First-principles data

* m-zirconia, defect pair of Zr-site Al and an O vacancy, -1 charge state, on the oxygen site with 4 zirconium neighbors between 2.15 and 2.27 Å: r2SCAN (remark: the vacancy's electrons may be shared out unevenly) Bader charge of one O atom 1.9 Å from the defect center -1.47 e, Bader charge of one O atom 2.0 Å from the defect center -1.47 e, average partial charge from Bader analysis of 2 oxygen atoms 2.2 Å away from the defect center -1.40 e, Bader charge of one Zr atom 2.7 Å from the defect center (lower value of the 2 types at that distance) 2.12 e, partial charge q from Bader analysis of one Zr atom 2.7 Å away from the defect center, the higher in signed value of 2 types there 2.37 e, Bader charge of one O atom 3.0 Å from the defect center (lower value of the 2 types at that distance) -1.43 e
* an extra Zn atom in organosilicate glass (SiCOH) with one methyl group to each Si, charge +1, Fermi level at mid-gap, mean over cells' lowest sites: DD-PBE0 on r2SCAN geometries (remark: not checked against measurements; the glass is a bond-switching model) insertion energy relative to an isolated Zn atom 0.80 eV
* Si0.5Ge0.5(100)-(2×1) bearing one H on each dimer atom, following adsorption of 4.9 HCl per square nanometre, 1.23 nm² surface cell: r2SCAN+rVV10 (remark: a rebuilt layer, which a real surface needn't reach; from a provisional projection; one random arrangement of the alloy) average Cl–Si ICOHP of added Cl bonded to 1 Si -7.27 eV, mean chlorine–silicon bond order (ICOBI) for added chlorine bound to 1 Si 0.90
* vapor-phase C2H3 splitting into neutral CH2 and CH fragments, parent molecule: vinyl radical: ωB97M-V//ωB97X-D3(BJ) (remark: not checked against measurements) bond strength (BDE, 0 K) 7.05 eV